{"formula": "Si/Ti-terminated Ti5Si3(0001) surface with adsorbed Ti(CH3C(CH3)O)", "xc": "rev-vdW-DF2", "Ti-O bond length of the adsorbed species [angstrom]": 2.08, "C-O bond length of the adsorbed species [angstrom]": 1.44}
{"formula": "C substituting for an outer N atom in free-standing monolayer MoSi2N4", "xc": "dielectric-dependent range-separated hybrid r²SCAN", "most stable charge state for E_F at midgap [e]": -1, "highest thermodynamically stable charge state [e]": 0.00, "most negative stable charge state [e]": -1}
{"formula": "GaN(10-10) with all top-layer Ga and N atoms singly terminated by OH and H, respectively", "case": "etch step *NH + HI(g) → I (on 1 Ga) + *NH-H (HI splitting its H-I bond), simulation cell of 0.99 nm²", "xc": "r²SCAN+rVV10", "outward surface dipole change per cell from before to after the step, with any gas-phase product removed [e Å]": -0.21}
{"formula": "monoclinic hafnium oxide", "sg": "P2_1/c", "case": "carbon-lutetium pair (C_O–Lu_Hf), O site (3 × Hf, 2.04–2.14 Å), q = +3", "xc": "DFT (r2SCAN)", "Bader charge on a single O atom at 3.0 Å from the defect centre [e]": -1.32, "Bader charge on a single O atom at 3.1 Å from the defect centre [e]": -1.31, "Bader charge on a single Hf atom at 3.1 Å from the defect centre [e]": 2.62, "Bader charge on a single O atom at 3.2 Å from the defect centre [e]": -1.32, "Bader charge on a single O atom at 3.9 Å from the defect centre [e]": -1.27, "Bader charge on a single O atom at 4.0 Å from the defect centre [e]": -1.28}
{"formula": "baddeleyite (zirconia)", "case": "magnesium-yttrium pair (Mg_Zr–Y_Zr), charge 0, spin 1/2, about C1 symmetry, nucleus: O with 1 O at 1.32 Å, 1 Zr at 2.28 Å and 1 Y at 2.40 Å, 1.32 Å from the atom with the most spin", "xc": "PBEsol on HSE06 geometries", "remark": "the sign means little, as η is near 1", "eQV_zz/h at the ¹⁷O nucleus [MHz]": -14.1}
{"formula": "h-BN", "sg": "P63/mmc", "case": "Be on B's site next to N on B's site, at the measured lattice, charge 0, spin 1/2, about Cs symmetry, nucleus: N with 3 N at 1.34 to 1.40 Å, part of the defect and with the most spin", "xc": "hybrid DFT (HSE06)", "¹⁴N Fermi contact hyperfine constant [MHz]": 36.7, "¹⁴N anisotropic hyperfine constant b (A∥ = a + 2b) [MHz]": 31.4, "quadrupolar coupling constant C_Q for nitrogen-14 [MHz]": -5.76, "η": 0.19, "local spin population from Voronoi analysis [electrons]": 0.452, "net s-electron spin within the atom's projector augmented-wave sphere [electrons]": 0.019}
{"formula": "pristine α-Al2O3(0001)", "case": "reaction SiH3* → SiH2* + H* (further dissociation; following SiH3(NiPr2) → SiH3* + NiPr2*; the grafted Si is bonded to one O of the surface), A = 1.37 nm² per surface cell", "xc": "rev-vdW-DF2//r²SCAN+rVV10", "remark": "not checked against measurements", "reaction energy ΔE [eV]": -0.48, "ΔE to the best-site product found [eV]": -0.92}
{"formula": "cubic SrTiO3 (Pm-3m) doped with W on 12.5% of the Ti sites (2.1×10²¹ cm⁻³)", "case": "periodic dopants in charge state q = 0, undoped lattice parameters from r2SCAN, w/o SOC", "xc": "HSE06 on r²SCAN geometries", "remark": "not checked against measurements", "Fermi level referenced to the CBM in the charged, jellium-compensated undoped cell with as many conduction electrons [eV]": 0.397}